Crystal, Space group, Case, Method, Remark, Wavenumber of the lowest-lying optical phonon at the Brillouin zone centre (negative if imaginary) [cm-1]
InNiGaF6 (indium nickel gallium fluoride), P312, -, GGA-PBEsol, -, 56.60
Co4Pt5Ni, P2/m, -, PET-OMat-S (machine-learned potential), -, 53.04
MgZrCuRh intermetallic, P-42m, -, MACE-MPA-0 (machine-learned potential), -, 42.93
Cs2TiClBr5, I4mm, -, GGA-PBEsol, -, 34.81
Ta2TiWN2, P21/m, -, SevenNet-0 (machine-learned potential), -, 63.40
La2S2Se, R-3m, -, rev-vdW-DF2, -, 52.23
Ba2Au2AsSb, P-6m2, -, MACE-MPA-0 (machine-learned potential), -, 47.95
RaCaScPO6, F-43m, -, PET-MAD-S 1.6 (machine-learned potential), -, 97.23
FeIr2Ga3, P4/mmm, -, GGA-PBEsol, -, 70.49
PdPtSi2 (palladium platinum silicide), Pmc21, -, GGA-PBEsol, -, 55.11
Cr3Co7 intermetallic, C2/m, -, MACE-MPA-0 (machine-learned potential), -, 124.7
SrOsF6 (strontium osmium fluoride), R-3, -, HSE, "doubtful: the run may have ended in a false, metastable or unconverged electronic or spin state", -535.2
ScBiS3, R3c, -, PET-OMAD-S (machine-learned potential), -, 57.25
beta-tetrathiafulvalene (C6H4S4), -, at a pressure of 1 GPa, rVV10, -, 29.99
WCrPt2 intermetallic, Cmmm, -, GGA-PBEsol, not the ground state, 77.96
Cr4CN, I-4m2, -, MACE-MPA-0 (machine-learned potential), -, 130.1
TlGeS3, P-31m, -, PET-OMAD-S+D3(BJ) (machine-learned potential), -, 17.86
Na3Mg4Y, P4/mmm, -, GGA-PBEsol, -, 40.84
Sr2CaSn3O9 (strontium calcium tin oxide), Pm, -, MACE-MPA-0 (machine-learned potential), -, 45.88
MnNiGa2 intermetallic, P4/mmm, -, GGA-PBEsol, -, 142.5
TiCo2CuAl2 intermetallic, Amm2, -, PET-OMat-S (machine-learned potential), -, 74.21
Cd4SnSe2Te3, Imm2, -, PET-OMAD-S (machine-learned potential), -, 21.54
C4H4N8O2, P21/c, at a pressure of 4.5 GPa, rVV10, -, 71.55
Sc2Ti2BiSb (scandium titanium bismuth antimonide), I4mm, -, PET-MAD-S 1.6 (machine-learned potential), -, 69.15